SCAN gives NiYScSiO6 (R3) (remark: doubtful: it includes the strain energy of another functional's geometry) an alloy formation enthalpy from the R-3 parent compounds NiY2SiO6 and NiSc2SiO6 of 6.303 meV per atom.